{"formula": "TiMnPd6", "sg": "No. 123", "xc": "BEEF-vdW", "energy of formation [eV per atom]": -0.44}
{"formula": "CoAgCu2", "sg": "No. 25", "xc": "r2SCAN+rVV10", "remark": "doubtful: it includes the strain energy of another functional's geometry", "energy of formation [eV per atom]": 0.22}
{"formula": "TaNbSe", "sg": "P4mm", "xc": "HSE06+D3(BJ)", "energy of formation [eV per atom]": -0.64}
{"formula": "Hf3Zr3CoSb2", "sg": "P-62m", "xc": "r²SCAN", "energy of formation [eV per atom]": -0.61}
{"formula": "MgSc2Fe", "sg": "No. 123", "xc": "HSE06", "energy of formation [eV per atom]": 0.04}
{"formula": "Sc4ZrFe5", "sg": "No. 123", "xc": "MACE-MPA-0 (machine-learned potential)", "energy of formation [eV per atom]": -0.07}
{"formula": "Ca3Au2Mg2Sb4", "sg": "No. 164", "xc": "r²SCAN", "energy of formation [eV per atom]": -0.90}
{"formula": "TiRuNi3Al3", "sg": "Amm2", "xc": "HSE06", "remark": "doubtful: it includes the strain energy of another functional's geometry", "energy of formation [eV per atom]": -0.74}
{"formula": "V2MoS6", "sg": "No. 2", "xc": "rVV10", "energy of formation [eV per atom]": -0.90}
{"formula": "SrCuAsF", "sg": "No. 129", "xc": "r2SCAN+D3(BJ)-ATM", "energy of formation [eV per atom]": -1.97}
{"formula": "ZrTiSn2Se2", "sg": "No. 99", "xc": "PBEsol", "energy of formation [eV per atom]": -0.75}
{"formula": "La4InSnGe4", "sg": "No. 83", "xc": "HSE06", "remark": "doubtful: it includes the strain energy of another functional's geometry", "energy of formation [eV per atom]": -0.89}
{"formula": "Zr3Si3N8", "sg": "No. 146", "xc": "PET-OMat-S (machine-learned potential)", "energy of formation [eV per atom]": -1.16}
{"formula": "TiV3Cr8", "sg": "No. 115", "xc": "r²SCAN", "remark": "doubtful: a missing or small moment may come from starting with too little spin, or none", "energy of formation [eV per atom]": 0.18}
{"formula": "bixbyite-type nickel(III) oxide", "xc": "r²SCAN", "energy of formation [eV per atom]": -1.03, "experimental value": "Ni2O3 (phase not stated): formation enthalpy = -489.5 kJ/mol"}
{"formula": "AlBiS", "sg": "No. 36", "xc": "r²SCAN", "energy of formation [eV per atom]": -0.64}
{"formula": "GaIn3AlN5", "sg": "No. 160", "xc": "r²SCAN", "energy of formation [eV per atom]": -0.40}
{"formula": "Lu4ScGa5", "sg": "No. 123", "xc": "PBEsol", "energy of formation [eV per atom]": -0.58}
{"formula": "FeRh2Al4", "sg": "No. 139", "xc": "vdW-DF", "remark": "doubtful: it includes the strain energy of another functional's geometry", "energy of formation [eV per atom]": -0.63}
{"formula": "AgCu7O4", "sg": "C2/m", "xc": "vdW-DF-cx", "remark": "doubtful: it includes the strain energy of another functional's geometry", "energy of formation [eV per atom]": -0.35}
{"formula": "K2Te5", "sg": "No. 12", "xc": "MACE-MPA-0 (machine-learned potential)", "energy of formation [eV per atom]": -0.55}
{"formula": "BaSrAl4O8", "sg": "No. 162", "xc": "SevenNet-l3i5 (machine-learned potential)", "energy of formation [eV per atom]": -3.07}
{"formula": "Rb2CuBr7", "sg": "No. 139", "xc": "r²SCAN", "energy of formation [eV per atom]": -1.06}
{"formula": "PoCl2", "sg": "Fm-3m", "xc": "MS1", "energy of formation [eV per atom]": 0.06}